Q: What does r2SCAN give for Pd2SnBi (Pbcm)?
A: The Bi 6s orbital occupancy per atom is 1.8, the bismuth 6s band centre (filled states only, Fermi level at zero) is -11.04 eV, the Bi 6p orbital occupancy per atom is 3.1 and the bismuth 6p band centre (filled states only, Fermi level at zero) is -3.22 eV.

Q: What does r2SCAN+rVV10 give for CH8BeF4LiNO (P2_1/c)?
A: The H 1s orbital occupancy per atom is 0.6, the normalized first moment of the occupied H 1s projected density of states about the VBM is -5.41 eV, the F 2p orbital occupancy per atom is 5.7 and the normalized first moment of the occupied F 2p projected density of states about the VBM is -2.46 eV.

Task: estimate the r2SCAN result for PrFe2Ge2 (I4/mmm).
Answer: Ge 4p orbital occupancy per atom 3.1 and germanium 4p band centre (filled states only, Fermi level at zero) -3.04 eV

Q: What does r2SCAN+rVV10 give for C10H8N2O4S (P-1)?
A: The N 2p orbital occupancy per atom is 3.4, the normalized first moment of the occupied N 2p projected density of states about the VBM is -4.65 eV, the S 3p orbital occupancy per atom is 1.3 and the normalized first moment of the occupied S 3p projected density of states about the VBM is -6.24 eV.

Q: What does r2SCAN+rVV10 give for Bi9Sb (Cm)?
A: The Bi 6s orbital occupancy per atom is 1.9, the bismuth 6s band centre (filled states only, Fermi level at zero) is -10.91 eV, the Bi 6p orbital occupancy per atom is 3.1, the bismuth 6p band centre (filled states only, Fermi level at zero) is -2.68 eV, the Sb 5s orbital occupancy per atom is 1.8 and the antimony 5s band centre (filled states only, Fermi level at zero) is -9.12 eV.

Q: What does r2SCAN give for HfTi4N4 (I4/m)?
A: The Hf 5d orbital occupancy per atom is 2.7, the hafnium 5d band centre (filled states only, Fermi level at zero) is -3.21 eV, the Ti 3d orbital occupancy per atom is 2.6, the titanium 3d band centre (filled states only, Fermi level at zero) is -3.42 eV, the N 2p orbital occupancy per atom is 4.2 and the nitrogen 2p band centre (filled states only, Fermi level at zero) is -5.58 eV.

Task: estimate the r2SCAN+U result for SrCu2GaF8 (P-1).
Answer: Cu 3d orbital occupancy per atom 9.5, copper 3d band centre (filled states only, Fermi level at zero) -3.09 eV, Ga 4s orbital occupancy per atom 0.4, gallium 4s band centre (filled states only, Fermi level at zero) -9.28 eV, Ga 4p orbital occupancy per atom 0.5 and gallium 4p band centre (filled states only, Fermi level at zero) -7.24 eV

Task: estimate the r2SCAN+rVV10 result for K4AuOCl (Cmcm).
Answer: K 3p orbital occupancy per atom 6.0, normalized first moment of the occupied K 3p projected density of states about the VBM -14.09 eV, Au 5d orbital occupancy per atom 9.9, normalized first moment of the occupied Au 5d projected density of states about the VBM -3.50 eV, O 2p orbital occupancy per atom 5.4 and normalized first moment of the occupied O 2p projected density of states about the VBM -0.54 eV

Task: estimate the r2SCAN result for La2HfFe9 (R-3m).
Answer: Fe 3d orbital occupancy per atom 6.7 and iron 3d band centre (filled states only, Fermi level at zero) -2.57 eV

Q: What does r2SCAN+rVV10 give for BaPb2SnS4 (Imma)?
A: The Ba 5p orbital occupancy per atom is 6.0, the normalized first moment of the occupied Ba 5p projected density of states about the VBM is -12.77 eV, the Pb 6s orbital occupancy per atom is 2.0, the normalized first moment of the occupied Pb 6s projected density of states about the VBM is -7.52 eV, the Pb 6p orbital occupancy per atom is 1.5 and the Sn 5s orbital occupancy per atom is 1.9.

Task: estimate the r2SCAN result for Zn3Ga6Sn (Cmc2_1).
Answer: Zn 3d orbital occupancy per atom 9.9, zinc 3d band centre (filled states only, Fermi level at zero) -7.82 eV, Ga 4s orbital occupancy per atom 1.3, gallium 4s band centre (filled states only, Fermi level at zero) -6.00 eV, Ga 4p orbital occupancy per atom 2.2 and gallium 4p band centre (filled states only, Fermi level at zero) -3.88 eV

Q: What does r2SCAN give for Ac2GaAlO6 (Fm-3m)?
A: The Ga 4s orbital occupancy per atom is 0.4, the normalized first moment of the occupied Ga 4s projected density of states about the VBM is -6.04 eV, the Ga 4p orbital occupancy per atom is 0.7, the normalized first moment of the occupied Ga 4p projected density of states about the VBM is -3.73 eV, the Al 3p orbital occupancy per atom is 0.6 and the normalized first moment of the occupied Al 3p projected density of states about the VBM is -3.50 eV.